We ran rev-vdW-DF2 on solid Zn(C19H27N2)(Me) (C19H27N2 has SMILES c1ccc([N-]C2CCCCC2)c(=NC2CCCCC2)cc1) (4 formula units per primitive cell of the P-1 molecular crystal) and found that its average Zn–N bond length is 1.982 Å, its average Zn–C bond length is 1.945 Å, its intermolecular d_min(C···H) is 2.69 Å, its smallest intermolecular H–H separation is 2.20 Å, its smallest intermolecular C–C separation is 3.36 Å and its intermolecular d_min(Zn···C) is 3.53 Å.
We ran rev-vdW-DF2 on solid Zn(hmds)2 (4 formula units per primitive cell of the P21/c molecular crystal) and found that its average Zn–N bond length is 1.827 Å, its smallest intermolecular H–H separation is 2.17 Å, its smallest intermolecular C–C separation is 3.48 Å and its intermolecular d_min(C···H) is 2.92 Å.